Compound	Symmetry	Case	Theory	Result
orthorhombic CdSTe2Zn2	C222	-	r2SCAN	unit cell dimension a 4.224 Å; b lattice parameter 7.236 Å; lattice parameter c 9.705 Å
cubic TiPtCuAl intermetallic	F-43m	-	r2SCAN	unit cell dimension a 6.113 Å
CaC6	P63/mmc	-	r2SCAN	unit cell dimension a 4.326 Å; lattice parameter c 8.976 Å
wolframite-type GaO4Ta	P2/c	Ni_Ga, 25% Ni substitution	r2SCAN	unit cell dimension a 4.583 Å; b lattice parameter 5.575 Å; lattice parameter c 4.981 Å; average bond length at the dopant site (6 nearest neighbors) 1.995 Å; per-atom volume change ΔV/V0 0.035 %
hexagonal barium gold germanide BaAuGe	P63/mmc	-	r2SCAN	unit cell dimension a 4.470 Å; lattice parameter c 9.780 Å
tetragonal HKRb2Te	P4/mmm	-	r2SCAN	unit cell dimension a 5.565 Å; lattice parameter c 5.451 Å
triclinic In7P2Sb5	P1	Ge_Sb (site 5 of 5), on 1 of 10 sublattice sites	r2SCAN	unit cell dimension a 4.438 Å; b lattice parameter 7.758 Å; lattice parameter c 13.52 Å; average bond length at the dopant site (4 nearest neighbors) 2.630 Å; per-atom volume change ΔV/V0 -1.660 %
monoclinic C5OTi6	C2/m	-	r2SCAN	unit cell dimension a 5.291 Å; b lattice parameter 9.159 Å; lattice parameter c 5.287 Å; ρ 4.997 g/cc; average nearest-neighbor distance 2.124 Å; conventional-cell β 109.6 °
monoclinic PSc6Se2Te3	C2/m	-	r2SCAN	unit cell dimension a 6.878 Å; b lattice parameter 11.93 Å; lattice parameter c 7.002 Å
tetragonal Al2Cu2Pd2TiZr	P-4m2	vanadium at the Ti position, on 1 of 4 sublattice sites	r2SCAN	unit cell dimension a 4.359 Å; lattice parameter c 6.293 Å; average bond length at the dopant site (8 nearest neighbors) 2.579 Å; per-atom volume change ΔV/V0 -0.547 %
monoclinic calcium vanadium oxide CaV2O5	P21/m	-	r2SCAN	unit cell dimension a 4.928 Å; b lattice parameter 3.571 Å; lattice parameter c 11.32 Å
trigonal calcium indium aluminum fluoride CaInAlF6	P312	Na_Ca, on 1 of 6 sublattice sites	r2SCAN	unit cell dimension a 5.563 Å; lattice parameter c 5.389 Å; average bond length at the dopant site (6 nearest neighbors) 2.267 Å; per-atom volume change ΔV/V0 -4.855 %
orthorhombic Fe3Ga intermetallic	Cmcm	-	PBEsol	unit cell dimension a 5.096 Å; b lattice parameter 8.823 Å; lattice parameter c 4.113 Å; ρ 8.521 g/cc; average nearest-neighbor distance 2.469 Å; average distance from Ga to its 12 nearest neighbors 2.556 Å
trigonal Ru2Co4Cu intermetallic	P3m1	Al_Co (site 6 of 8), 12.5% Al substitution	r2SCAN	unit cell dimension a 2.611 Å; average bond length at the dopant site (12 nearest neighbors) 2.569 Å; per-atom volume change ΔV/V0 1.655 %
BeZn4Se3Te2	Imm2	-	r2SCAN	unit cell dimension a 4.063 Å; b lattice parameter 4.074 Å; lattice parameter c 28.77 Å
Ag2Cu5Al5	P3m1	-	r2SCAN	unit cell dimension a 2.780 Å; lattice parameter c 25.45 Å
tetragonal Ni6InGa intermetallic	P4/mmm	-	PBEsol	unit cell dimension a 3.626 Å; lattice parameter c 7.145 Å; ρ 9.488 g/cc; average nearest-neighbor distance 2.494 Å; average distance from Ga to its 12 nearest neighbors 2.502 Å
AgCrTeF2	P2/m	S substituting for F, 1 in 12	PBEsol	unit cell dimension a 3.987 Å; b lattice parameter 5.734 Å; lattice parameter c 3.856 Å; average bond length at the dopant site (2 nearest neighbors) 2.254 Å; per-atom volume change ΔV/V0 0.894 %
orthorhombic lutetium tantalum oxide Lu3TaO7	C2221	Ti_Lu (7-fold site), on 1 of 12 sublattice sites	HSE06	unit cell dimension a 7.367 Å; b lattice parameter 10.32 Å; lattice parameter c 7.339 Å; average bond length at the dopant site (7 nearest neighbors) 2.251 Å; per-atom volume change ΔV/V0 -1.247 %
MgCd3Se2Te2	Amm2	-	r2SCAN	unit cell dimension a 4.477 Å; b lattice parameter 8.936 Å; lattice parameter c 12.56 Å
kesterite-type Cu2GeTe4Zn	-	Ga_Zn, on 1 of 4 sublattice sites	r2SCAN	unit cell dimension a 6.054 Å; lattice parameter c 12.00 Å; average bond length at the dopant site (4 nearest neighbors) 2.661 Å; per-atom volume change ΔV/V0 1.069 %
MgHg2ZnTe4	R3m	-	HSE06	unit cell dimension a 4.556 Å; lattice parameter c 44.53 Å; ρ 6.230 g/cc; average nearest-neighbor distance 2.761 Å; minimum atomic pair distance r_min 2.661 Å
hexagonal Mn3Al10 intermetallic	P63/mmc	Ag_Mn, on 1 of 6 sublattice sites	PBEsol	unit cell dimension a 7.541 Å; lattice parameter c 7.757 Å; average bond length at the dopant site (12 nearest neighbors) 2.694 Å; per-atom volume change ΔV/V0 2.841 %
orthorhombic C3Hf2NV2	Pmmm	-	r2SCAN	unit cell dimension a 3.110 Å; b lattice parameter 4.416 Å; lattice parameter c 6.217 Å